* a-InGaZnO (In:Ga:Zn = 1:2:1), O atom (bonded to 2 In and 1 Zn; 3.48 Å from the defect) at an O vacancy holding one H (charge -1; as H on metal; the missing O was bonded to 2 In and 1 Ga; nearest metals Zn at 1.6 Å, Ga at 1.7 Å, In at 2.3 Å, In at 2.5 Å and In at 3.7 Å): DFT-r2SCAN (remark: such values missed their lab check; a learned potential made the glass; metals trap two of the electrons, and in HSE06 such forms are almost never as stable as charge +1) ¹⁷O NMR quadrupolar coupling parameter C_Q -2.87 MHz, η_Q 0.88
* a-InGaZnO (In:Ga:Zn = 1:4:1), O atom (bonded to 1 In, 1 Ga and 1 Zn; 3.72 Å from the defect) at an O vacancy holding one H (charge -1; as H on metal; the missing O was bonded to 2 Ga and 1 Zn; nearest metals Ga at 1.5 Å, Ga at 1.5 Å, Zn at 2.1 Å, Zn at 3.5 Å and Zn at 3.6 Å): DFT-r2SCAN (remark: such values missed their lab check; a learned potential made the glass; metals trap two of the electrons, and in HSE06 such forms are almost never as stable as charge +1) ¹⁷O NMR quadrupolar coupling parameter C_Q 5.82 MHz, η_Q 0.47
* a-InGaZnO (In:Ga:Zn = 3:2:1), O atom (bonded to 1 In, 1 Ga and 2 Zn at 1.83 to 2.29 Å), melt-quench model no. 3, without defects: HSE06 on r²SCAN geometries (remark: such values missed their lab check; a learned potential made the glass) ¹⁷O NMR quadrupolar coupling parameter C_Q -2.69 MHz
* a-InGaZnO₄, O atom (bonded to 2 In and 2 Zn; 2.59 Å from the defect) at an O vacancy holding one H (charge -1; as H on metal; the missing O was bonded to 1 In, 1 Ga and 1 Zn; nearest metals Ga at 1.7 Å, Zn at 1.7 Å, In at 2.4 Å, Ga at 2.6 Å and In at 2.9 Å): DFT-r2SCAN (remark: such values missed their lab check; a learned potential made the glass; it may ionize in a larger cell; metals trap two of the electrons, and in HSE06 such forms are almost never as stable as charge +1) ¹⁷O NMR quadrupolar coupling parameter C_Q 1.32 MHz, η_Q 0.85
* a-InGaZnO (In:Ga:Zn = 4:1:1), O atom (bonded to 2 In and 2 Ga; 3.54 Å from the defect) at an O vacancy holding one H (charge -1; as H on metal; the missing O was bonded to 4 In; nearest metals In at 1.8 Å, In at 2.1 Å, In at 2.5 Å, In at 2.5 Å and Ga at 3.4 Å): LAK on r²SCAN geometries (remark: such values missed their lab check; a learned potential made the glass; it may ionize in a larger cell; metals trap two of the electrons, and in HSE06 such forms are almost never as stable as charge +1) ¹⁷O NMR quadrupolar coupling parameter C_Q 4.33 MHz
* amorphous In-Ga oxide (In:Ga = 2:1), O atom (bonded to 3 In; 3.15 Å from the defect) at an O vacancy (charge +2; the missing O was bonded to 3 In; nearest metals In at 2.2 Å, In at 2.3 Å, In at 2.5 Å, In at 3.4 Å and In at 3.4 Å): DFT-r2SCAN (remark: such values missed their lab check; a learned potential made the glass) ¹⁷O NMR quadrupolar coupling parameter C_Q -3.20 MHz, η_Q 0.55
* a-InZnO (In:Zn = 2:1), O atom (bonded to 3 In and 1 Zn; 2.34 Å from the defect) at an O vacancy (charge 0; the missing O was bonded to 3 In and 1 Zn; nearest metals Zn at 1.8 Å, In at 1.8 Å, In at 2.5 Å, In at 2.7 Å and Zn at 3.8 Å): HSE06 on r²SCAN geometries (remark: such values missed their lab check; a learned potential made the glass) ¹⁷O NMR quadrupolar coupling parameter C_Q -2.40 MHz
* a-GaZnO (Ga:Zn = 1:1), O atom (bonded to 2 Ga and 1 Zn; 2.78 Å from the defect) at an O vacancy (charge +2; the missing O was bonded to 2 Ga and 1 Zn; nearest metals Zn at 1.6 Å, Ga at 2.2 Å, Ga at 2.6 Å, Zn at 3.2 Å and Ga at 3.3 Å): LAK on r²SCAN geometries (remark: such values missed their lab check; a learned potential made the glass; includes a lasting rearrangement of the glass) ¹⁷O NMR quadrupolar coupling parameter C_Q 4.21 MHz
* a-InGaO (In:Ga = 1:5), O atom (bonded to 1 In and 2 Ga; 2.77 Å from the defect) at an O vacancy holding one H (charge -1; as H on metal; the missing O was bonded to 3 Ga; nearest metals Ga at 1.8 Å, Ga at 1.8 Å, Ga at 2.6 Å, Ga at 3.4 Å and Ga at 3.5 Å): LAK on r²SCAN geometries (remark: such values missed their lab check; a learned potential made the glass; metals trap two of the electrons, and in HSE06 such forms are almost never as stable as charge +1; includes a lasting rearrangement of the glass) ¹⁷O NMR quadrupolar coupling parameter C_Q -3.19 MHz
* a-InGaO (In:Ga = 1:1), O atom (bonded to 1 In and 2 Ga; 2.54 Å from the defect) at an O vacancy (charge +2; the missing O was bonded to 3 In and 1 Ga; nearest metals In at 2.1 Å, Ga at 2.2 Å, In at 2.3 Å, In at 2.6 Å and Ga at 3.4 Å): LAK on r²SCAN geometries (remark: such values missed their lab check; a learned potential made the glass) ¹⁷O NMR quadrupolar coupling parameter C_Q 5.22 MHz
* a-GaZnO (Ga:Zn = 2:1), O atom (bonded to 3 Ga at 1.86 to 1.95 Å) (the higher in coupling of 2 such), melt-quench model no. 5, without defects: HSE06 on r²SCAN geometries (remark: such values missed their lab check; a learned potential made the glass) ¹⁷O NMR quadrupolar coupling parameter C_Q 6.33 MHz
* a-GaZnO (Ga:Zn = 1:5), O atom (bonded to 4 Zn; 3.22 Å from the defect) at an O vacancy (charge 0; the missing O was bonded to 4 Zn; nearest metals Zn at 1.3 Å, Zn at 1.7 Å, Zn at 1.8 Å, Zn at 2.9 Å and Zn at 3.5 Å): HSE06 on r²SCAN geometries (remark: such values missed their lab check; a learned potential made the glass) ¹⁷O NMR quadrupolar coupling parameter C_Q -1.90 MHz
* a-GaZnO (Ga:Zn = 5:1), O atom (bonded to 2 Ga and 1 Zn; 3.61 Å from the defect) at an O vacancy (charge 0; the missing O was bonded to 3 Ga; nearest metals Ga at 1.5 Å, Ga at 1.7 Å, Ga at 2.4 Å, Ga at 3.1 Å and Ga at 3.4 Å): HSE06 on r²SCAN geometries (remark: such values missed their lab check; a learned potential made the glass) ¹⁷O NMR quadrupolar coupling parameter C_Q 5.52 MHz
* a-InGaZnO (In:Ga:Zn = 2:1:2), O atom (bonded to 1 Ga and 3 Zn; 3.44 Å from the defect) at interstitial H (charge -1; as a hydroxyl; nearest metals Zn at 2.4 Å, Zn at 2.5 Å, In at 2.7 Å, In at 2.9 Å and In at 3.0 Å): DFT-r2SCAN (remark: such values missed their lab check; a learned potential made the glass; it may ionize in a larger cell; metals trap two of the electrons, and in HSE06 such forms are almost never as stable as charge +1; includes a lasting rearrangement of the glass; the sign means little, as η is near 1) ¹⁷O NMR quadrupolar coupling parameter C_Q 2.92 MHz, η_Q 0.95
* a-In₂O₃, O atom (bonded to 4 In; 2.80 Å from the defect) at interstitial H (charge -1; as a hydroxyl; nearest metals In at 2.6 Å, In at 2.7 Å, In at 2.8 Å, In at 2.8 Å and In at 2.9 Å): LAK on r²SCAN geometries (remark: such values missed their lab check; a learned potential made the glass; metals trap two of the electrons, and in HSE06 such forms are almost never as stable as charge +1; includes a lasting rearrangement of the glass) ¹⁷O NMR quadrupolar coupling parameter C_Q -3.04 MHz
* a-InZnO (In:Zn = 1:5), O atom (bonded to 4 Zn; 3.71 Å from the defect) at interstitial H (charge -1; as a hydroxyl; nearest metals Zn at 2.3 Å, Zn at 2.3 Å, Zn at 2.5 Å, Zn at 2.5 Å and In at 2.6 Å): HSE06 on r²SCAN geometries (remark: such values missed their lab check; a learned potential made the glass; it may ionize in a larger cell; metals trap two of the electrons, and in HSE06 such forms are almost never as stable as charge +1) ¹⁷O NMR quadrupolar coupling parameter C_Q 1.74 MHz
* a-InGaO (In:Ga = 1:2), O atom (bonded to 1 In and 2 Ga; 3.74 Å from the defect) at interstitial H (charge -1; as H on metal; nearest metals Ga at 1.7 Å, In at 1.9 Å, In at 2.4 Å, Ga at 2.9 Å and Ga at 3.4 Å): HSE06 on r²SCAN geometries (remark: such values missed their lab check; a learned potential made the glass; usually not the lowest form at this charge) ¹⁷O NMR quadrupolar coupling parameter C_Q -4.95 MHz
* a-InZnO (In:Zn = 1:2), O atom (bonded to 2 In and 2 Zn at 1.99 to 2.51 Å), melt-quench model no. 3, without defects: HSE06 on r²SCAN geometries (remark: such values missed their lab check; a learned potential made the glass) ¹⁷O NMR quadrupolar coupling parameter C_Q 3.53 MHz
* a-InZnO (In:Zn = 5:1), O atom (bonded to 3 In and 2 Zn; 3.33 Å from the defect) at an O vacancy (charge +2; the missing O was bonded to 4 In; nearest metals In at 2.4 Å, In at 2.4 Å, In at 2.5 Å, In at 2.6 Å and Zn at 3.7 Å): DFT-r2SCAN (remark: such values missed their lab check; a learned potential made the glass) ¹⁷O NMR quadrupolar coupling parameter C_Q 2.70 MHz, η_Q 0.66
* a-GaZnO (Ga:Zn = 1:2), O atom (bonded to 1 Ga and 2 Zn; 3.60 Å from the defect) at an O vacancy holding one H (charge +1; as H on metal; the missing O was bonded to 1 Ga and 3 Zn; nearest metals Ga at 1.9 Å, Zn at 2.0 Å, Zn at 2.5 Å, Zn at 2.6 Å and Zn at 3.5 Å): LAK on r²SCAN geometries (remark: such values missed their lab check; a learned potential made the glass) ¹⁷O NMR quadrupolar coupling parameter C_Q 4.25 MHz
* amorphous In-Ga-Zn oxide (In:Ga:Zn = 2:3:1), O atom (bonded to 1 In and 2 Ga; 3.41 Å from the defect) at interstitial H (charge +1; as a hydroxyl; nearest metals Ga at 2.6 Å, In at 2.7 Å, In at 2.7 Å, Zn at 3.2 Å and Ga at 3.2 Å): LAK on r²SCAN geometries (remark: such values missed their lab check; a learned potential made the glass; includes a lasting rearrangement of the glass) ¹⁷O NMR quadrupolar coupling parameter C_Q 4.34 MHz
* a-InGaZnO (In:Ga:Zn = 2:1:3), O atom (bonded to 2 In and 1 Zn; to 3 In and 1 Zn without the defect; 1.62 Å from the defect) at interstitial H (charge -1; as a hydroxyl; nearest metals Zn at 2.6 Å, Zn at 2.6 Å, In at 2.6 Å, In at 2.8 Å and In at 2.8 Å): DFT-r2SCAN (remark: such values missed their lab check; a learned potential made the glass; it may ionize in a larger cell; metals trap two of the electrons, and in HSE06 such forms are almost never as stable as charge +1; includes a lasting rearrangement of the glass) ¹⁷O NMR quadrupolar coupling parameter C_Q 3.51 MHz, η_Q 0.32
* a-InGaZnO (In:Ga:Zn = 5:1:6), O atom (bonded to 2 In and 2 Zn; 2.85 Å from the defect) at interstitial H (charge +1; as a hydroxyl; nearest metals Zn at 2.4 Å, Zn at 2.4 Å, In at 2.6 Å, Ga at 2.7 Å and In at 2.9 Å): DFT-r2SCAN (remark: such values missed their lab check; a learned potential made the glass) ¹⁷O NMR quadrupolar coupling parameter C_Q 2.26 MHz, η_Q 0.54
* a-Ga₂O₃, O atom (bonded to 3 Ga at 1.82 to 1.95 Å) (the higher in coupling of 2 such), melt-quench model no. 8, without defects: DFT-r2SCAN (remark: such values missed their lab check; a learned potential made the glass) ¹⁷O NMR quadrupolar coupling parameter C_Q 5.56 MHz, η_Q 0.52